Simulation summary

Ru(dmbd) adsorbed on Al-terminated RuAl(100), dmbd: 2,3-dimethylbutadiene
functional: optB88-vdW//rev-vdW-DF2
remark: the same calculation in rev-vdW-DF2 missed its lab check
formation energy (against Ru(s), CH4(g) and H2(g)): 4.50 eV

amorphous Al₂O₃ with 7.2 OH/nm², reaction [C5HF6O2]* + MoO2Cl2 → Cl* + [C5HF6O2]MoO2Cl at a full inhibitor layer of hexafluoroacetylacetone (enol) (bound by Hhfac + OH* → C5HO2F6* + H2O; 2.7 per nm²), less one molecule per cell,, 1.11 nm² surface unit cell, gas-phase pressure of 10 Pa
functional: transition-state theory on optB88-vdW//r2SCAN+rVV10
remark: not checked against measurements; from a constrained structure, not a true saddle; one patch of a glass that a learned potential made; the constraint may raise the top; the products lie above the transition state; the slab has a lower form; with estimated vibrations
log10 of the net rate per site in s⁻¹, ignoring competing reactions (250 °C): -9.1
log10 of the net rate per site in s⁻¹, ignoring competing reactions (400 °C): -7.6
log10 of the net rate per site in s⁻¹, ignoring competing reactions (550 °C): -6.7

a free-standing (100) film of 8 cation layers cut from tetragonal (P42/nmc) Hf0.5Zr0.5O2, indexed on a 3.6 × 3.6 × 5.2 Å cell, Hf and Zr in alternate planes, with 5 H2O taken up on each face per 37 Å² cell
functional: r2SCAN+rVV10
remark: not checked against measurements; some molecules are loosely bound and turn easily; sensitive to the arrangement of H
mean Bader charge of H2O bound to no cations (at the face with the higher vacuum level): 0.00 e

amorphous InGaZnO4 (cooled at 3 K/ps), Zn atom (bonded to 4 O at 1.96 to 2.00 Å), defect-free, quenched sample 1
functional: HSE06 on r2SCAN geometries
remark: such values missed their lab check; a learned potential made the glass
quadrupole coupling C_Q of ⁶⁷Zn: 16.9 MHz

amorphous TiO₂ with 4.1 OH/nm², HfCl4 adsorbed on a full inhibitor layer of butanethiol (bound by BuSH + OH* → C4H9S* + H2O; 2.7 per nm²), simulation cell cross-section 1.46 nm²
functional: r2SCAN+rVV10
remark: one patch of a glass that a learned potential made
shortest distance from the molecule's Cl to the surface's Ti: 2.58 Å
shortest distance from the molecule's Hf to an inhibitor's S: 2.67 Å
shortest distance from the molecule's Hf to the surface's O: 2.18 Å
height of the precursor's Hf above the undisturbed layer's top heavy atom: -2.8 Å
net Bader charge of the adsorbed molecule: -0.11 e

amorphous SiO₂ with 4.1 OH/nm², reaction [C4H9O3P]H* + HfI4 → [C4H9O3P]HfI3* + HI at a full inhibitor layer of butylphosphonic acid (bound by BuPO3H2 + OH* → PC4H10O3* + H2O; 3.4 per nm²), less one molecule per cell,, 1.45 nm² surface unit cell, gas-phase pressure of 10 Pa
functional: transition-state theory on HSE06-D3(BJ)//r2SCAN+rVV10
remark: not checked against measurements; a chelated product may be lower; from a constrained structure, not a true saddle; one patch of a glass that a learned potential made; the products lie above the transition state; the slab has a lower form; with estimated vibrations
log10 of the net rate per site in s⁻¹, ignoring competing reactions (150 °C): 1.9
log10 of the net rate per site in s⁻¹, ignoring competing reactions (250 °C): 3.9
log10 of the net rate per site in s⁻¹, ignoring competing reactions (350 °C): 3.9

H-transfer step from adsorbed CH₃N(C)CH₂CNCH₃ to the Co(0001) surface, CH₃N(C)CH₂CNCH₃* → CH₃N(C)CH₂CNCH₂* + H*
functional: optB88-vdW//rev-vdW-DF2
remark: not checked against measurements
reaction energy (each species adsorbed separately): 0.47 eV

Si(100)-(2×1) with the dangling bond of every dimer atom saturated by one H, surface Si atom (bonded to 3 Si, and to In of the adsorbate; level with the adsorbate-free surface's top heavy atom) beside the adsorbed product of the step Si-H* + InMe3 → Si-InMe2* + CH4, coverage = 0.85/nm2
functional: PBEsol ΔSCF on r2SCAN+rVV10 geometries
remark: its lab check passed, but had no case like this; the product may have lower forms
core-level Si 2p3/2 binding energy (from the vacuum level of the adsorbate-free surface, calibrated to one measured line): 103.89 eV
core-level Si 2p3/2 binding-energy shift (relative to the substrate's own line): -0.10 eV

the gas-phase dissociative electron attachment e⁻ + AsO2 → AsO⁻ + O
functional: PBE0-D3(BJ)//ωB97X-D3(BJ)
remark: not checked against measurements
thermochemical threshold energy at 0 K: 2.20 eV

w-aluminum nitride, substitutional Si on the N site (Si_N), total spin moment of 0 μB in the +5 charge state and 1 μB in the +4 charge state, with a metastable structure in the +4 charge state
functional: r2SCAN
remark: the same atoms are lower as another defect; it has rearranged away from the named sites; one charge is never the lowest (negative U); an unsure charge correction; one vibration describes it poorly; such values missed their lab check
Huang Rhys factor (charge +5, from the geometry of charge +4): 43
effective phonon energy (charge +5, along the +5/+4 configuration coordinate): 43 meV
Huang Rhys factor (charge +4, from the geometry of charge +5): 52
effective phonon energy (charge +4, along the +5/+4 configuration coordinate): 25 meV

the reaction Ta(NH3)Cl2* → Ta(NH3)Cl* + Cl* on N-terminated ε-TaN(10-11)
functional: optB88-vdW//rev-vdW-DF2
remark: the same calculation in rev-vdW-DF2 missed its lab check
activation barrier from the adsorbed reactant: 0.19 eV

reaction RuF* → Ru* + F* on Ru(0001) precovered with 7.9 SiF per nm², cell cross-section 1.02 nm^2
functional: optB88-vdW//rev-vdW-DF2
remark: the same calculation in rev-vdW-DF2 missed its lab check on clean surfaces' barriers; the layer has a lower arrangement that the search missed; the barrier may be too high, as the path starts above the reactants' lowest state; counts from the reactant's rearranged layer; the top may be too high, as its layer is in a higher form than the reactant's; the search may have missed a lower arrangement of the layer; a lower path, on which other bonds change too, may exist
reverse activation barrier from the separately adsorbed products: 1.85 eV
energy of the transition state less that on the clean surface, both relative to the gas: 1.12 eV

isolated Cu adatom at an Co-alloyed A-type step edge on Cu(111) (Co in alternate edge sites)
functional: PBEsol
remark: the added element's arrangement is assumed
distance to the nearest Cu atom (at the step's foot): 2.37 Å
Bader charge (at the step's foot): 0.00 e
magnitude of its Hirshfeld spin moment (at the step's foot): 0.01 μB

the gas-phase reaction Si(nPr)(OMe)3 + H2O → Si(nPr)(OH)(OMe)2 + MeOH
functional: ωB97M-V//PBE0-D3(BJ) in PySCF
remark: not checked against measurements
reaction enthalpy at 298 K: 1.6 kJ/mol

amorphous oxide with a metal composition of In:Ga:Zn = 4:1:1, In atom (bonded to 6 O; 3.10 Å from the defect) at interstitial H (charge +1; as a hydroxyl; nearest metals In at 2.5 Å, In at 2.6 Å, In at 2.8 Å, Ga at 3.1 Å and In at 3.1 Å)
functional: HSE06 on r2SCAN geometries
remark: such values missed their lab check, which had only other elements; a learned potential made the glass
quadrupole coupling C_Q of ¹¹⁵In: -147 MHz

gaseous MoCp(CO)3, name: tricarbonyl(cyclopentadienyl)molybdenum
functional: ωB97X-D3(BJ)
shortest Mo-C distance (center to ligand): 1.971 Å
longest Mo-C distance (center to ligand): 2.369 Å
smallest C-Mo-C angle: 84 degrees
largest C-Mo-C angle: 99 degrees
smallest C-Mo-Cp angle: 119 degrees
largest C-Mo-Cp angle: 128 degrees

2×1 reconstruction of the clean Si(001) surface, reaction Ge (second layer) + Si (top layer) → Ge (top layer) + Si (second layer) (direct exchange between the top two layers; the two bonded atoms swap places directly, with no adatom or vacancy to help), periodic surface cell, 2.36 nm²
functional: transition-state theory on rev-vdW-DF2//r2SCAN+rVV10
remark: not checked against measurements; a bare dimer is flat rather than buckled in some state
log10 of the rate constant of crossing the barrier in s⁻¹ (400 °C): 3.4
log10 of the rate constant of crossing the barrier in s⁻¹ (600 °C): 5.7
log10 of the rate constant of crossing the barrier in s⁻¹ (800 °C): 7.1
log10 of the rate constant of crossing the barrier in s⁻¹ (1000 °C): 8.1

SbBr₂⁺ + H dissociation channel of the isolated, rearranged SbHBr₂⁺ ion
functional: ωB97M-V//ωB97X-D3(BJ)
remark: not checked against measurements
dissociation energy at 0 K: 1.70 eV

SrPd2Ge2 [I4/mmm], r2SCAN structure
functional: r2SCAN+SOC
ballistic conductance per area (across the (001) plane): 0.602 ×10¹⁵ S/m²
ballistic conductance per area (across the (100) plane): 0.681 ×10¹⁵ S/m²
ballistic conductance per area (across the (110) plane): 0.654 ×10¹⁵ S/m²
ballistic conductance per area (across the (101) plane): 0.683 ×10¹⁵ S/m²
ballistic conductance per area (across the (111) plane): 0.668 ×10¹⁵ S/m²

gaseous MoCpH(CO)2, name: dicarbonyl(cyclopentadienyl)hydridomolybdenum
functional: B2GP-PLYP-D3(BJ)//ωB97X-D3(BJ)
remark: a ground state's spin is unsure
electronic energy of the triplet relative to the singlet: 0.32 eV

gas-phase abstraction Cu(iPr-amd) + Cl → Cu(CH3CH(CH3)NC(CH3)NC(CH3)CH3) + HCl, iPr-amd: N,N'-diisopropylacetamidinate
functional: ωB97X-D3(BJ)
C-H distance (reacting bond in the first reactant): 1.11 Å
C-H Mayer bond order (reacting bond in the first reactant): 0.90
Hirshfeld charge on the Cu in the first reactant: 0.36 e
Hirshfeld charge on the C at the reaction site in the first reactant: -0.01 e

Cl-substituted m-HfO₂(1̄11), initially bare, with 5.3 O per nm² removed and 2 Cl added for each, 1.31 nm^2 surface supercell
functional: HSE06//r2SCAN+rVV10
remark: a rebuilt layer, which a real surface needn't reach
shift of the vacuum level from the unmodified surface (against the potential deep in the slab): 2.36 eV

YNiGe2 [Cmcm], r2SCAN structure, axes a < c < b
functional: r2SCAN+SOC + Boltzmann transport with a constant relaxation time
remark: the same calculation in r2SCAN missed its lab check on Hall coefficients for a constant mean free path; a component's sign depends on the scattering that is assumed
ordinary weak-field Hall coefficient at 295 K (negative if electron-like) (field along a): 4.94 ×10⁻¹⁰ m³/C
ordinary weak-field Hall coefficient at 295 K (negative if electron-like) (field along b): 0.357 ×10⁻¹⁰ m³/C
ordinary weak-field Hall coefficient at 295 K (negative if electron-like) (field along c): 1.13 ×10⁻¹⁰ m³/C
ordinary weak-field Hall coefficient at 295 K (negative if electron-like) (averaged over directions): 2.14 ×10⁻¹⁰ m³/C

the aqueous cleavage of the Si-N bond of Si(OH)3-NHSiF3 (a cluster model of silicon nitride) by acid hydrolysis with H3O⁺, 3 further explicit waters, etchant at 1 mol/L, associative path
functional: r2SCAN-D4/SMD//B3LYP-D4
remark: this method missed its lab check; probably too high, as the hydronium must stay beside the bond
Gibbs energy of the reactant complex relative to the separated reactants (25 °C): 26.3 kJ/mol
Gibbs energy of the first transition state relative to the separated reactants (Si-O forms, 25 °C): 77.6 kJ/mol
Gibbs energy of the intermediate relative to the separated reactants (adduct, 25 °C): 50.4 kJ/mol
Gibbs energy of the second transition state relative to the separated reactants (Si-N breaks and H transfer, 25 °C): 45.9 kJ/mol
Gibbs energy of the product complex relative to the separated reactants (25 °C): 5.5 kJ/mol

amorphous oxide with a metal composition of In:Ga:Zn = 2:3:1, Ga atom (bonded to 6 O; 3.35 Å from the defect) at interstitial H (charge -1; as H on metal; nearest metals In at 1.8 Å, In at 2.1 Å, Ga at 2.9 Å, In at 3.0 Å and Ga at 3.4 Å)
functional: r2SCAN
remark: not checked against measurements; a learned potential made the glass; usually not the lowest form at this charge; without the cell's charged background, about 0.2 eV higher per unit of positive charge; with the core hole its sign may differ
initial-state Ga 1s binding-energy shift (relative to its element's mean in the defect-free film): -0.33 eV
initial-state Ga 1s binding-energy shift (relative to the same atom without the defect): -0.16 eV

amorphous In-Ga-Zn oxide (In:Ga:Zn = 5:1:6), O atom (bonded to 2 In and 1 Zn; 2.70 Å from the defect) at interstitial H (charge +1; as a hydroxyl; nearest metals In at 2.6 Å, In at 2.6 Å, In at 2.7 Å, In at 2.8 Å and Zn at 3.5 Å)
functional: r2SCAN
remark: not checked against measurements; a learned potential made the glass; includes a lasting rearrangement of the glass; without the cell's charged background, about 0.2 eV higher per unit of positive charge; with the core hole its sign may differ
initial-state O 1s binding-energy shift (relative to its element's mean in the defect-free film): -0.05 eV
initial-state O 1s binding-energy shift (relative to the same atom without the defect): 0.08 eV

bixbyite indium oxide, substitutional F on the O site (F_O), defects of charge +1 at 1 × 10²⁰ cm⁻³, no scattering by free electrons or holes
functional: r2SCAN + T-matrix and Boltzmann transport
remark: this method missed its lab check on dopants that give free carriers; the defect's scattering is probably a little low; the change in the bonds probably reaches beyond the atoms calculated
mean phonon-defect scattering rate from the force-constant change alone (0.5 THz): 0.0036 ns⁻¹
mean phonon-defect scattering rate from the force-constant change alone (1 THz): 0.068 ns⁻¹
mean phonon-defect scattering rate from the force-constant change alone (1.5 THz): 0.41 ns⁻¹
mean phonon-defect scattering rate from the force-constant change alone (2 THz): 1.6 ns⁻¹
mean phonon-defect scattering rate from the force-constant change alone (3 THz): 11 ns⁻¹
mean phonon-defect scattering rate from the force-constant change alone (4 THz): 16 ns⁻¹

hydroxylated monoclinic ZrO₂(1̄11) with 4.5 bridging OH per nm² and atomic O adsorbed, adsorbate loading of 0.75 per nm²
functional: r2SCAN+rVV10
remark: a bond of the surface opens
net Bader charge on the adsorbate: -0.74 e
vacuum level shift on adsorption: 0.02 eV
magnitude of the adsorbate's Hirshfeld spin moment: 0.00 μB

1T-ZrS₂ monolayer, free-standing, with one top-side S point vacancy and one Ni atom
functional: r2SCAN+rVV10
remark: this method missed its lab check
binding energy (at its deepest site, against the free atom, positive if bound): 4.78 eV
energy relative to the free atom (at the transition state for passing through): -2.69 eV
energy relative to bulk Ni (at its deepest site): 0.07 eV
energy relative to bulk Ni (at the transition state for passing through): 2.16 eV
energy relative to an adatom on the pristine sheet (at its deepest site): -0.28 eV
energy relative to an adatom on the pristine sheet (at the transition state for passing through): 1.81 eV

SiH₃Br(ads) on Mo(111)
functional: RPBE//rev-vdW-DF2
remark: the same calculation in rev-vdW-DF2 missed its lab check
adsorption energy (negative if bound): -1.27 eV
formation energy (against SiH4(g), HBr(g) and H2(g)): -1.95 eV

β-Ga2O3 [C2/m], interstitial O, charge +1, spin 1/2, about C1 symmetry, nucleus: Ga with 6 O at 1.90 to 2.03 Å, 2.0 Å from the atom with the most spin
functional: r2SCAN on HSE06 geometries
quadrupole coupling eQVzz/h of ⁶⁹Ga: -5.26 MHz
net spin on the atom (in its Voronoi cell): 0.001 electrons

amorphous Si3N4 with 4.3 NH2 and 4.3 NH per nm², carrying the product of Mo(C6H6)2 → Mo(C6H6)* + C6H6, reaction Mo(C6H6)* + H2 → MoH(C6H6·H)*, simulation cell cross-section 1.16 nm²
functional: rev-vdW-DF2//r2SCAN+rVV10
remark: not checked against measurements; its edge-sharing tetrahedra may be unusually reactive; its electronic state is in doubt; one patch of a glass that a learned potential made; the precursor's own reaction is doubtful; the slab has a lower form
reaction energy (from the separated reactants to the adsorbed products, with the surface annealed): 0.47 eV